DFT results

Crystal  Space group  Method  Result
Sr2NiO4  Fd-3m  r²SCAN+U  principal component of the electric field gradient at the strontium site 13.9 ×10²¹ V/m²; asymmetry parameter of the electric field gradient at Sr 0.00; abs(C_Q) for Sr 103 MHz; highest-frequency Sr NQR line 17.1 MHz; principal component of the electric field gradient at the nickel site 0.00 ×10²¹ V/m²; principal component of the electric field gradient at the oxygen site 4.96 ×10²¹ V/m²
Sr6Lu2Al4O15  C2  r²SCAN  principal component of the electric field gradient at the lutetium site -13.1 ×10²¹ V/m²; asymmetry parameter of the electric field gradient at Lu 0.32; abs(C_Q) for Lu 1109 MHz; highest-frequency Lu NQR line 235 MHz
Ba3PdZn3  C2/m  r²SCAN  principal component of the electric field gradient at the palladium site -6.34 ×10²¹ V/m²; asymmetry parameter of the electric field gradient at Pd 0.84; abs(C_Q) for Pd 101 MHz; highest-frequency Pd NQR line 27.5 MHz
Ca3LaPd8  R3m  r²SCAN  principal component of the electric field gradient at the lanthanum site 0.66 ×10²¹ V/m²; asymmetry parameter of the electric field gradient at La 0.00; abs(C_Q) for La 3.27 MHz; highest-frequency La NQR line 0.701 MHz
Y4CAs  C2/c  r²SCAN+rVV10  principal component of the electric field gradient at the carbon site -0.28 ×10²¹ V/m²; asymmetry parameter of the electric field gradient at C 0.50; principal component of the electric field gradient at the arsenic site -4.99 ×10²¹ V/m²; asymmetry parameter of the electric field gradient at As 0.37; abs(C_Q) for As 37.5 MHz; highest-frequency As NQR line 19.2 MHz
C13H19F2NO5  P-1  r²SCAN+rVV10  principal component of the electric field gradient at the nitrogen site -5.27 ×10²¹ V/m²; asymmetry parameter of the electric field gradient at N 0.55; abs(C_Q) for N 2.61 MHz; highest-frequency N NQR line 2.31 MHz
YbMnO3 (ytterbium manganite)  P63cm  r²SCAN+U  principal component of the electric field gradient at the manganese site 1.53 ×10²¹ V/m²; asymmetry parameter of the electric field gradient at Mn 0.12; abs(C_Q) for Mn 12.2 MHz; highest-frequency Mn NQR line 3.66 MHz
Y3InS  Pnma  r²SCAN+rVV10  principal component of the electric field gradient at the indium site 13.9 ×10²¹ V/m²; asymmetry parameter of the electric field gradient at In 0.41; abs(C_Q) for In 259 MHz; highest-frequency In NQR line 42.5 MHz; principal component of the electric field gradient at the sulfur site 0.81 ×10²¹ V/m²; asymmetry parameter of the electric field gradient at S 0.35
TiRuPtGa  I-4m2  r²SCAN  principal component of the electric field gradient at the titanium site -0.88 ×10²¹ V/m²; asymmetry parameter of the electric field gradient at Ti 0.00; abs(C_Q) for Ti 5.26 MHz; highest-frequency Ti NQR line 1.13 MHz; principal component of the electric field gradient at the ruthenium site 4.77 ×10²¹ V/m²; asymmetry parameter of the electric field gradient at Ru 0.00
CaNi4Ga4  P42/nmc  r²SCAN  principal component of the electric field gradient at the calcium site 2.03 ×10²¹ V/m²; asymmetry parameter of the electric field gradient at Ca 0.00; abs(C_Q) for Ca 2.01 MHz; highest-frequency Ca NQR line 0.430 MHz; principal component of the electric field gradient at the nickel site -1.17 ×10²¹ V/m²; asymmetry parameter of the electric field gradient at Ni 0.04
CoRu7  P-6m2  r²SCAN  principal component of the electric field gradient at the cobalt site -1.29 ×10²¹ V/m²; asymmetry parameter of the electric field gradient at Co 0.20; abs(C_Q) for Co 13.1 MHz; highest-frequency Co NQR line 2.80 MHz
SnSbAs  P3m1  r²SCAN+rVV10  principal component of the electric field gradient at the arsenic site 0.47 ×10²¹ V/m²; asymmetry parameter of the electric field gradient at As 0.00; abs(C_Q) for As 3.55 MHz; highest-frequency As NQR line 1.78 MHz
FrCuThTe3  Cmcm  r²SCAN+rVV10  principal component of the electric field gradient at the thorium site -2.47 ×10²¹ V/m²; asymmetry parameter of the electric field gradient at Th 0.44; abs(C_Q) for Th 186 MHz; highest-frequency Th NQR line 53.8 MHz
Pt2AuZn  P4/mmm  r²SCAN  principal component of the electric field gradient at the zinc site -2.12 ×10²¹ V/m²; asymmetry parameter of the electric field gradient at Zn 0.00; abs(C_Q) for Zn 6.26 MHz; highest-frequency Zn NQR line 1.88 MHz
KB3H8 (potassium octahydrotriborate)  Cmcm  r²SCAN  principal component of the electric field gradient at the potassium site 1.10 ×10²¹ V/m²; asymmetry parameter of the electric field gradient at K 0.70; abs(C_Q) for K 1.60 MHz; highest-frequency K NQR line 0.864 MHz
Ca2Pd5SnGe2  P4/mbm  r²SCAN  principal component of the electric field gradient at the calcium site -2.69 ×10²¹ V/m²; asymmetry parameter of the electric field gradient at Ca 0.72; abs(C_Q) for Ca 2.65 MHz; highest-frequency Ca NQR line 0.537 MHz; principal component of the electric field gradient at the tin site 4.98 ×10²¹ V/m²; asymmetry parameter of the electric field gradient at Sn 0.00
Na5AmTaP4  Cc  r²SCAN  principal component of the electric field gradient at the tantalum site -8.88 ×10²¹ V/m²; asymmetry parameter of the electric field gradient at Ta 0.29; abs(C_Q) for Ta 680 MHz; highest-frequency Ta NQR line 145 MHz
TaNbPd2B2  Amm2  r²SCAN  principal component of the electric field gradient at the tantalum site -4.72 ×10²¹ V/m²; asymmetry parameter of the electric field gradient at Ta 0.30; abs(C_Q) for Ta 362 MHz; highest-frequency Ta NQR line 76.8 MHz; principal component of the electric field gradient at the niobium site -2.25 ×10²¹ V/m²; asymmetry parameter of the electric field gradient at Nb 0.52
Rh3InSnS2  R-3m  r²SCAN  principal component of the electric field gradient at the rhodium site 2.17 ×10²¹ V/m²; asymmetry parameter of the electric field gradient at Rh 0.05; principal component of the electric field gradient at the indium site 18.7 ×10²¹ V/m²; asymmetry parameter of the electric field gradient at In 0.00; abs(C_Q) for In 349 MHz; highest-frequency In NQR line 58.1 MHz
SrLaNi2Sb2  P-3m1  r²SCAN  principal component of the electric field gradient at the strontium site -2.20 ×10²¹ V/m²; asymmetry parameter of the electric field gradient at Sr 0.00; abs(C_Q) for Sr 16.2 MHz; highest-frequency Sr NQR line 2.70 MHz; principal component of the electric field gradient at the lanthanum site -3.19 ×10²¹ V/m²; asymmetry parameter of the electric field gradient at La 0.00
TlPu2O6  P312  r²SCAN+U  principal component of the electric field gradient at the thallium site 7.38 ×10²¹ V/m²; asymmetry parameter of the electric field gradient at Tl 0.00; principal component of the electric field gradient at the oxygen site 5.70 ×10²¹ V/m²; asymmetry parameter of the electric field gradient at O 0.70; abs(C_Q) for O 3.53 MHz; highest-frequency O NQR line 0.981 MHz
anti-NiAs-type rhodium monoboride  -  r²SCAN  principal component of the electric field gradient at the rhodium site -12.5 ×10²¹ V/m²; asymmetry parameter of the electric field gradient at Rh 0.00; principal component of the electric field gradient at the boron site 1.10 ×10²¹ V/m²; asymmetry parameter of the electric field gradient at B 0.00; abs(C_Q) for B 1.08 MHz; highest-frequency B NQR line 0.540 MHz
CsRb2Np3O12  R-3m  r²SCAN  principal component of the electric field gradient at the cesium site -1.66 ×10²¹ V/m²; asymmetry parameter of the electric field gradient at Cs 0.00; abs(C_Q) for Cs 0.138 MHz; highest-frequency Cs NQR line 0.030 MHz; principal component of the electric field gradient at the rubidium site -2.06 ×10²¹ V/m²; asymmetry parameter of the electric field gradient at Rb 0.00
Ra2Cu2Cm2Ti2O11  P4/mmm  r²SCAN+U  principal component of the electric field gradient at the titanium site -4.86 ×10²¹ V/m²; asymmetry parameter of the electric field gradient at Ti 0.00; abs(C_Q) for Ti 29.0 MHz; highest-frequency Ti NQR line 6.22 MHz
VMoO5 (vanadyl molybdate)  Cm  r²SCAN+U  principal component of the electric field gradient at the vanadium site 4.16 ×10²¹ V/m²; asymmetry parameter of the electric field gradient at V 0.83; abs(C_Q) for V 5.23 MHz; highest-frequency V NQR line 1.04 MHz; principal component of the electric field gradient at the molybdenum site 9.90 ×10²¹ V/m²; asymmetry parameter of the electric field gradient at Mo 0.87
Ca2SnGeN4  Pmn21  r²SCAN  principal component of the electric field gradient at the germanium site -3.39 ×10²¹ V/m²; asymmetry parameter of the electric field gradient at Ge 0.08; abs(C_Q) for Ge 16.1 MHz; highest-frequency Ge NQR line 2.68 MHz
V6MoGe  Cmmm  r²SCAN  principal component of the electric field gradient at the molybdenum site 11.8 ×10²¹ V/m²; asymmetry parameter of the electric field gradient at Mo 0.35; abs(C_Q) for Mo 6.28 MHz; highest-frequency Mo NQR line 1.84 MHz; principal component of the electric field gradient at the germanium site -2.91 ×10²¹ V/m²; asymmetry parameter of the electric field gradient at Ge 0.49
PdPtCu4  F-43m  r²SCAN  principal component of the electric field gradient at the palladium site 0.00 ×10²¹ V/m²; principal component of the electric field gradient at the platinum site 0.00 ×10²¹ V/m²; principal component of the electric field gradient at the copper site 1.45 ×10²¹ V/m²; asymmetry parameter of the electric field gradient at Cu 0.00; abs(C_Q) for Cu 7.71 MHz; highest-frequency Cu NQR line 3.85 MHz
BaAg(SO4)2  P-1  r²SCAN  principal component of the electric field gradient at the silver site -14.5 ×10²¹ V/m²; asymmetry parameter of the electric field gradient at Ag 0.23; principal component of the electric field gradient at the barium site 3.76 ×10²¹ V/m²; asymmetry parameter of the electric field gradient at Ba 0.67; abs(C_Q) for Ba 21.5 MHz; highest-frequency Ba NQR line 11.5 MHz
Cs3CuZn2F9  C2/m  r²SCAN+U  principal component of the electric field gradient at the copper site 21.4 ×10²¹ V/m²; asymmetry parameter of the electric field gradient at Cu 0.05; abs(C_Q) for Cu 114 MHz; highest-frequency Cu NQR line 56.9 MHz; principal component of the electric field gradient at the zinc site 6.38 ×10²¹ V/m²; asymmetry parameter of the electric field gradient at Zn 0.10
Ba8Sb3AsBr4  R-3m  r²SCAN+rVV10  principal component of the electric field gradient at the antimony site 5.34 ×10²¹ V/m²; asymmetry parameter of the electric field gradient at Sb 0.24; abs(C_Q) for Sb 70.1 MHz; highest-frequency Sb NQR line 20.8 MHz; principal component of the electric field gradient at the arsenic site 3.66 ×10²¹ V/m²; asymmetry parameter of the electric field gradient at As 0.00
KRhSeS  R3m  r²SCAN  principal component of the electric field gradient at the selenium site -7.84 ×10²¹ V/m²; asymmetry parameter of the electric field gradient at Se 0.00; principal component of the electric field gradient at the sulfur site -4.11 ×10²¹ V/m²; asymmetry parameter of the electric field gradient at S 0.00; abs(C_Q) for S 6.89 MHz; highest-frequency S NQR line 3.44 MHz